First-principles data

Mg on Si's site in Si2ON2 in Cmc21 was studied in HSE06 hybrid DFT (remark: this charge state isn't settled), where its distance from the Mg atom to its nearest neighbour, O (charge -1) equals 1.82 Å, its displacement of the Mg atom from the lattice site (charge -1) equals 0.27 Å, its distance from the Mg atom to its nearest neighbour, O (charge -2) equals 1.84 Å and its displacement of the Mg atom from the lattice site (charge -2) equals 0.16 Å.

A Mg-on-Ge substitution (Mg_{Ge}) in rutile germanium dioxide in #136 was studied in DD-RSH-CAM, where its distance from the Mg atom to its nearest neighbour, O (charge 0) equals 1.98 Å, its displacement of the Mg atom from the lattice site (charge 0) equals 0.00 Å, its distance from the Mg atom to its nearest neighbour, O (charge -1) equals 1.94 Å, its displacement of the Mg atom from the lattice site (charge -1) equals 0.08 Å, its distance from the Mg atom to its nearest neighbour, O (charge -2) equals 1.99 Å and its displacement of the Mg atom from the lattice site (charge -2) equals 0.00 Å.